* rhombohedral Zr₅Sc₃N₈ (R3̄m): r²SCAN T_lum (film thickness 10 nm) 85 %, bandwidth of hyperbolic dispersion 0.00 eV, mean imaginary part of the interband dielectric function from 800 to 2500 nm 9.5
* triclinic C₁₀H₁₆CaCuO₁₀ (P1̄): r²SCAN+rVV10 magnetic polarization J 0.033 T
* tetragonal PdBaAs (I4₁md): r²SCAN+rVV10 imaginary part of the dielectric constant due to interband transitions at 0.5 eV 23, imaginary part of the dielectric constant due to interband transitions at 0.75 eV 20, imaginary part of the dielectric constant due to interband transitions at 1 eV 16, imaginary part of the dielectric constant due to interband transitions at 1.25 eV 11, imaginary part of the dielectric constant due to interband transitions at 1.5 eV 9.9, imaginary part of the dielectric constant due to interband transitions at 2 eV 8.8
* tetragonal Ir₂NiMn (I4/mmm): r²SCAN ρλ along the worst axis 13.6 ×10⁻¹⁶ Ω m²
* monoclinic NpCaNa₂Se₄ (P2/m): r²SCAN+rVV10 theoretical band gap 1.01 eV
* rhombohedral Cu₂Pt₇Ba₃ (R3̄m): r²SCAN barium 5d density of states at the Fermi energy per eV per barium atom 0.15, platinum 5d density of states at the Fermi energy per eV per platinum atom 0.41, copper 3d density of states at the Fermi energy per eV per copper atom 0.14
* 2H β-copper(I) thiocyanate: r²SCAN shifted to the HSE06 gap optical absorption edge at 1 μm⁻¹ (direct transitions only) 3.79 eV, theoretical absorption threshold measured from the band-gap energy 0.60 eV, optical absorption edge at 10 μm⁻¹ (direct transitions only) 4.24 eV, direct-transition absorption coefficient α(589 nm) 0.00 per μm, ideal solar cell efficiency η (thickness L = 0.5 μm, direct absorption) 0.2 %
* monoclinic NbFe₂Se₃ (P2₁/m): HSE06 theoretical energy gap for one spin direction 0.50 eV
* monoclinic NpPb₂Li₃S₆ (C2/m), 237Np Mössbauer spectrum: r²SCAN Np isomer shift δ (vs. NpAl₂) -20 mm/s
* NiRh4CuAl2 (P4/mmm): r²SCAN σ_abs/V for a small spherical nanoparticle in water at λ = 400–700 nm 14 μm²/μm³, σ_abs/V for a small spherical nanoparticle in water at λ = 700–1350 nm 4.7 μm²/μm³
* cubic Ru₄BaSb₁₂ (Im3̄): r²SCAN E_f -0.39 eV/atom
* trigonal Cu₂IrSc₃ (P3̄m1): r²SCAN scandium 3d density of states at the Fermi energy per eV per scandium atom 0.63, iridium 5d density of states at the Fermi energy per eV per iridium atom 0.20, copper 3d density of states at the Fermi energy per eV per copper atom 0.12